Simulation summary

Formula & Space group & Case & Functional & Remark & Result \\
\hline
1T-NbSe2 & P-3m1 & substitutional Sc on the Nb site (ScNb), 11.1% Sc doping & rev-vdW-DF2 & - & D(E) averaged from about 0.4 eV below to about 0.4 eV above EF 0.530 states/eV per atom \\
Cr3As & Pm-3n & neutral Cr vacancy, 32-atom cell & r2SCAN & doubtful & D(E) averaged from about 0.4 eV below to about 0.4 eV above EF 0.732 states/eV per atom; spin polarization near EF 2.92 %; net spin magnetic moment per cell 0.908 Bohr magnetons; largest on-site spin moment 2.277 Bohr magnetons \\
YSb4Te7 & P-3m1 & - & optB88-vdW & - & D(E) averaged from about 0.4 eV below to about 0.4 eV above EF 0.386 states/eV per atom \\
Mg2LaAs2 & P-3m1 & - & WC & - & D(E) averaged from about 0.4 eV below to about 0.4 eV above EF 0.364 states/eV per atom \\